First-principles data

We ran LAK on A-La₂O₃ (uniaxial strain ∥ [0001]: -3.6%, transverse dimensions constant) (remark: doubtful) and found that its hole mass (harmonic mean over directions) is 1.872 m_e. When AgCuAl2 in P-6m2 is calculated with PET-OMAD-S (machine-learned potential), the bulk modulus is 105 GPa. We ran PET-OMat-S (machine-learned potential) on half-Heusler TiNiGe and found that its lowest optical phonon at the zone centre (negative if imaginary) is 235.1 cm⁻¹, its mean lattice thermal conductivity at 300 K is 19.43 W/(m K) and its mean lattice thermal conductivity at 300 K with a single isotope of each element is 21.46 W/(m K). When Ga2S3 (Cc) is measured, the band gap is 3.4 eV. When Ga2S3 in R-3c is calculated with PBE+D3, the calculated smallest direct gap is 0.784 eV.